Computed values

cubic Ag3HfTe4 (space group P-43m) by r2SCAN+rVV10 → bulk elastic modulus 19 GPa
trigonal IrP2RhSr (space group P3_221) by r2SCAN → bulk elastic modulus 136 GPa
SrMgGe3 (space group Cmcm) by r2SCAN → bulk elastic modulus 50 GPa
trigonal Au2CHf4N (space group P-3m1) by r2SCAN → bulk elastic modulus 179 GPa
tetragonal Ga4TaZn2 (space group I4/mmm) by r2SCAN → bulk elastic modulus 107 GPa
monoclinic AgSbTe (space group C2/m) by r2SCAN+rVV10 → bulk elastic modulus 36 GPa
tetragonal In4Pd4Pt5 (space group I4/m) by r2SCAN → bulk elastic modulus 174 GPa
monoclinic GeP7 (space group P2_1/c) by r2SCAN → bulk elastic modulus 31 GPa
orthorhombic NbO5Ta (space group Pnma) by r2SCAN → bulk elastic modulus 109 GPa
monoclinic Ca2NbO6Y (space group Pc) by r2SCAN → bulk elastic modulus 127 GPa
orthorhombic BiO8Sc2Ta (space group Cmmm) by r2SCAN → bulk elastic modulus 186 GPa
orthorhombic AlCrPd6 (space group Cmmm) by r2SCAN → bulk elastic modulus 172 GPa